Computed values

formula; system; functional; remark; adsorption energy (negative if bound) [eV]
iPrOH adsorbed on bare monoclinic WO3(001); coverage 0.92 per nm², intact; RPBE-D3//r2SCAN+rVV10; distant slab atoms move, so it may depend on the cell's size; -1.03